Calculated properties

BaPbZr2O6 (P4/mmm), under uniaxial strain of -1.5% in the [110] direction by revPBE (remark: doubtful) => directionally averaged hole effective mass (harmonic mean) 1.633 m_0
BaSrZrTiO6 (Pmm2) by r2SCAN (remark: doubtful) => electron effective mass m* 2.08 m_0
ZrSn3S8 (R-3m) by r2SCAN => E_f -0.77 eV per atom
Ba2ScTaO6 (P4/mmm), (001) plane strained biaxially by -1.2% by r2SCAN => cell volume per atom 13.8 Å³ per atom
RuV2NbO8 (Cm), +2.25% uniaxial strain along [001], other dimensions held by PBE => net spin moment 0.09 μB/atom
Ba2BiTaO6 (P4/mmm), at the lattice parameters of Pb2BiTaO6 by PBE (remark: doubtful) => density of electronic states g(E) within roughly 0.2 eV on either side of the Fermi level 0.106 states/eV per atom
HfVN2 (Imm2) by PBEsol => density of electronic states g(E) within roughly 0.2 eV on either side of the Fermi level 0.553 states/eV per atom, average electron speed at the Fermi level 2.016 10⁵ m/s, spin polarization near EF -16.23 %, highest spin moment of any atom 0.368 Bohr magnetons
Zn2PbBi (Pm) by PBE => d_min(Bi–first shell) 3.031 Å, longest Bi bond length in the first coordination shell 3.167 Å